Calculated properties

When ordered Ge0.5Si0.5O2 in No. 65 (pressurized to 6 GPa) is calculated with GGA-PBE, the average electron effective mass is 0.33 m₀. We ran GGA-PBE on HfZr2TiO8 in Pm (+1.2% uniaxial strain along [100]) and found that its average electron effective mass is 1.24 m₀. When HfP2S6 in No. 43 is calculated with revPBE, the average electron effective mass is 1.65 m₀. When Al2ScYN4 in No. 25 (-0.75% isotropic strain within the (100) plane) is calculated with GGA-PBEsol, the average electron effective mass is 0.34 m₀.